DFT results

ordered Mg0.25Cd0.75O (space group P-43m, #215)
functional: PBEsol+D3
remark: without LO-TO splitting
maximum zone-center phonon frequency (no LO-TO splitting): 496 cm⁻¹

Fr2MoOCl5 (space group I4mm)
functional: HSE06
remark: without LO-TO splitting
maximum zone-center phonon frequency (no LO-TO splitting): 1015 cm⁻¹

RbCsBr2F2 (space group I4mm, #107)
functional: r2SCAN
remark: without LO-TO splitting
maximum zone-center phonon frequency (no LO-TO splitting): 282 cm⁻¹

ordered Ge0.5Sn2.5C (space group P3m1, #156)
functional: HSE06
remark: without LO-TO splitting
maximum zone-center phonon frequency (no LO-TO splitting): 629 cm⁻¹

Ca2Co3Pt (space group R-3m)
functional: r2SCAN
remark: without LO-TO splitting
maximum zone-center phonon frequency (no LO-TO splitting): 243 cm⁻¹

SnZrBr8 (space group P2, #3)
functional: HSE06+D3
remark: without LO-TO splitting
maximum zone-center phonon frequency (no LO-TO splitting): 287 cm⁻¹

GaAlN2 (space group I-42d), -1.5% biaxial strain in the (001) plane
functional: PET-OMat-S (machine-learned potential)
remark: without LO-TO splitting
maximum zone-center phonon frequency (no LO-TO splitting): 716 cm⁻¹

SnTe (space group R-3m)
functional: r2SCAN+rVV10
remark: without LO-TO splitting
maximum zone-center phonon frequency (no LO-TO splitting): 170 cm⁻¹

Sn2Sc6N (space group P-3m1, #164)
functional: MACE-MPA-0 (machine-learned potential)
remark: without LO-TO splitting
maximum zone-center phonon frequency (no LO-TO splitting): 440 cm⁻¹

TaNi2As2 (space group P-3m1)
functional: PET-OMat-S (machine-learned potential)
remark: without LO-TO splitting
maximum zone-center phonon frequency (no LO-TO splitting): 307 cm⁻¹

CaCd2Zn2Te5 (space group R3m)
functional: HSE06
remark: without LO-TO splitting
maximum zone-center phonon frequency (no LO-TO splitting): 230 cm⁻¹

WPtPbO6 (space group P312, #149)
functional: LDA
remark: without LO-TO splitting
maximum zone-center phonon frequency (no LO-TO splitting): 749 cm⁻¹